atomic carbon adsorbed on the Al–Ru-terminated (110) surface of RuAl, C at its most stable site, 1.3 atoms/nm² | rev-vdW-DF2 | vibrational frequency of C in the fixed host (lowest of three modes) 123 cm⁻¹ | vibrational frequency of C in the fixed host (middle of three modes) 607 cm⁻¹ | vibrational frequency of C in the fixed host (highest of three modes) 622 cm⁻¹